We ran r2SCAN+rVV10 on GaMgAg₂Se₄ (I4̄) and found that its elastic tensor component C11 is 65.8 GPa, its elastic tensor component C12 is 56.2 GPa, its elastic tensor component C13 is 51.8 GPa, its elastic tensor component C33 is 58.5 GPa, its elastic tensor component C44 is 12.8 GPa and its elastic tensor component C66 is 19.3 GPa.

We ran DFT (r2SCAN) on tantalum dioxide (P2₁/c) and found that its elastic tensor component C11 is 387 GPa, its elastic tensor component C12 is 212 GPa, its elastic tensor component C13 is 190 GPa, its elastic tensor component C22 is 330 GPa, its elastic tensor component C23 is 190 GPa and its elastic tensor component C33 is 407 GPa.